[transition-state theory on rev-vdW-DF2//r2SCAN+rVV10] amorphous SiO2 with 4.1 OH per nm², BCl3 adsorbed, 1.45 nm² cell, gas at 10 Pa (remark: not checked against measurements; one patch of a glass that a learned potential made; the slab has a lower form): base-10 logarithm of the equilibrium fractional coverage of the intact adsorbate at 250 °C, without reactions = -6.6